Computed values

With HSE06, we obtain for neutral In_Pt (site 2 of 4) in tetragonal Ti2Pt9In (No. 123) (24-atom cell, from the pure elements) (remark: doubtful: it includes the strain energy of another functional's geometry) a defect formation energy of 0.8 eV.

With MACE-MPA-0 (machine-learned potential), we obtain for Sb_S (site 3 of 3) in monoclinic Ca6S5 (No. 12) (1 in 15) a substitution energy E_sub of 2.5 eV.

Calculations on the tetragonal MgLa2Y (100) surface (No. 119) (4.9 Å film) with PBEsol yield a surface energy per unit area of 0.9 J m-2.

Calculations on hexagonal ordered YTe0.5Se0.5 (No. 194) with optPBE-vdW yield a density of states within about 0.2 eV of the Fermi energy of 0.317 states/eV per atom.

With PET-MAD-S 1.6 (machine-learned potential), we obtain for the tetragonal ordered In0.2Al0.8Sb (100) surface (No. 119) (8.8 Å film) a surface energy per unit area of 0.6 J m-2.

With r2SCAN, we obtain for the tetragonal RuPt4Pd (110) surface (No. 123) (5.8 Å film) a surface energy per unit area of 2.2 J m-2.

With r2SCAN, we obtain for a (110)-oriented film of HfTiNbSn (about 12 Å thick, with In for the outermost Sn) a vacuum work function of 4.5 eV.

With r2SCAN, we obtain for Cd_Ga (site 1 of 3) in rhombohedral InGa3As3Sb (No. 160) (1 in 12) an a-axis length of 4.147 Å, a c-axis length of 41.66 Å, a mean dopant–neighbour distance over the 4 closest atoms of 2.629 Å and a ΔV/V (per-atom volumes) of 0.635 %.